Calculated properties

Compound; Symmetry; System; Theory; Average DOS within approximately ±0.2 eV of the Fermi level [states/eV per atom]
platinum monoboride (PtB); I4₁/amd; lattice parameters set to NiB values; HSE06; 0.192